bare Cu(111), reaction Hhfac → hfac* + H* (by O-H scission; Hhfac = hexafluoroacetylacetone (enol)), 0.88 nm² cell | r2SCAN+rVV10 | Bader charge of the reacting Cu atom at the transition state 0.14 e | Bader charge of the reacting O atom at the transition state -1.13 e | Bader charge of the reacting H atom at the transition state 0.18 e